Calculated properties

1. calcium cobalt fluoride CaCoF₄ (I4₁/a), (001)-oriented surface, slab thickness = 10.9 Å: PBEsol EA 4.4 eV